First-principles data

compound; system; theory; remark; result
hydrogen-terminated Ge(001)-2×1 surface; reaction H* + H* → H2(g) (recombinative desorption) with one atom from each of two neighbouring top atoms that aren't dimerised (GeH-H and GeH-H), 2.56 nm² cell; RPBE//r²SCAN+rVV10; not checked against measurements; "reaction energy to the separated products -0.29 eV; reaction energy, final state = products on the surface before desorption -0.31 eV; product desorption energy 0.01 eV"
F–P bond scission of PF* to F* + P* over the Al termination of RuAl(100); -; rev-vdW-DF2; not checked against measurements; reaction energy with each species adsorbed separately -2.23 eV
bare Ru(0001); reaction InMe3 → InMe2* + Me* (dissociative adsorption), 1.01 nm² cell; r²SCAN+rVV10; not checked against measurements; "reaction energy relative to the separated reactants -2.92 eV; E(product, best site found) − E(separated reactants) -3.01 eV"
transfer of one hydrogen atom from adsorbed H2O to the Mo/N-terminated β-Mo2N(001) surface to leave adsorbed OH; -; RPBE//rev-vdW-DF2; not checked against measurements; reaction energy with each species adsorbed separately -0.47 eV
splitting of surface-bound SiO into adsorbed oxygen and silicon atoms on Si-terminated tetragonal WSi2(112); -; optB88-vdW//rev-vdW-DF2; "not checked against measurements; the surface itself rearranges"; reaction energy with each species adsorbed separately 0.04 eV
H2O(ad) + O(ad) → 2 OH(ad) on (110)-oriented Mo; -; rev-vdW-DF2; not checked against measurements; reaction energy with each species adsorbed separately -0.32 eV
carbon-doped oxide (SiCOH) with two CH3 for every three Si (amorphous Si27C18O45H54 model); reaction Si-CH3 + HF → Si-F + CH4 of one molecule with one Si-CH3 bond, lowest found in a search over such bonds; PBE0-D3(BJ) on r²SCAN+rVV10 geometries; "the same calculation in r2SCAN+rVV10 missed its lab check on reaction energies; the glass is a bond-switching model"; reaction energy E_rxn (w.r.t. the isolated molecule and bare glass, by-product outgassed, negative if downhill) -1.57 eV
amorphous TiO2 with 4.1 OH/nm²; "reaction O-H* + Ru(EtCp)2 → O-Ru(EtCp)* + EtCpH (Ru(EtCp)2 = bis(ethylcyclopentadienyl)ruthenium) at a full inhibitor layer of acetic acid (bound by AcOH + OH* → C2H3O2* + H2O; 4.1 per nm²), less one molecule per cell,, 1.46 nm² cell"; rev-vdW-DF2//r²SCAN+rVV10; "not checked against measurements; one patch of a glass that a learned potential made"; ΔEr for forming the adsorbed products from the non-interacting reactants -0.23 eV
amorphous Y2Si2O7; reaction Y-O + HF → Y-F + H-O of one molecule with one Y-O bond, at one 2.26 Å bond picked for a low transition state and for a low product, with the attacked Y bonded to 8 O, and the leaving O to 1 Si and 2 Y at angles of 98° and 141° to the bond; rev-vdW-DF2 on r²SCAN+rVV10 geometries; "the same calculation in r2SCAN+rVV10 missed its lab check on reaction energies; a learned potential made the glass; other bonds change too; the search is unsure in glasses with a metal; the molecule falls apart with no barrier; the attacked bond doesn't fully break"; net reaction energy E_rxn (reference: molecule in vacuum and empty glass matrix, negative values favorable) -2.04 eV
elementary step Hf(NH2)Br* → Hf(NH2)* + Br* at the Hf/N-terminated (100) surface of HfN; -; rev-vdW-DF2; "this method puts whole depositions too far uphill; the program warned about an electronic state"; reaction energy with each species adsorbed separately 0.99 eV
the reaction Al(C2H5)3* + ScCp2Cl* → Al(C2H5)3Cl* + ScCp2* on Al/Sc-terminated Al3Sc(111); -; RPBE//rev-vdW-DF2; this method puts whole depositions too far uphill; reaction energy with each species adsorbed separately 0.65 eV
CN_ad → Cad + N_ad on the (211) surface of Rh; -; rev-vdW-DF2; not checked against measurements; reaction energy with each species adsorbed separately -0.06 eV
the reaction cyclo[CH2CH2CH2CH2CH]* → cyclo[CH2CH2CH2CHCH]* + H* on Si-terminated PtSi(011) (axes b < a < c); -; r²SCAN+rVV10//rev-vdW-DF2; not checked against measurements; reaction energy with each species adsorbed separately -0.43 eV
W(110) (clean surface); "reaction Mo(NMe2)4 → Mo(NMe2)3* + NMe2* (Mo(NMe2)4 = tetrakis(dimethylamido)molybdenum) at a full inhibitor layer of butanethiol (bound by BuSH → C4H9* + S* + ½ H2; 2.7 per nm²), less one molecule per cell,, 1.48 nm² cell"; r²SCAN+rVV10; "not checked against measurements; the inhibitors move aside, over an unknown barrier"; ΔEr for forming the adsorbed products from the non-interacting reactants -2.18 eV
Si(100)-(2×1), with one H on each dimer atom; reaction Si-H* + SiCl4 → Si-Cl* + SiHCl3, 1.18 nm² cell; rev-vdW-DF2//r²SCAN+rVV10; not checked against measurements; "ΔEr for forming the adsorbed products from the non-interacting reactants -0.39 eV; ΔE, separated reactants → separated products -0.12 eV; by-product desorption energy 0.28 eV"
the reaction Ir(Me-amd)* → Ir* + Me-amd* on Al/Ir-terminated IrAl(110); Me-amd: N,N'-dimethylacetamidinate; optB88-vdW//rev-vdW-DF2; this method puts whole depositions too far uphill; reaction energy with each species adsorbed separately 0.16 eV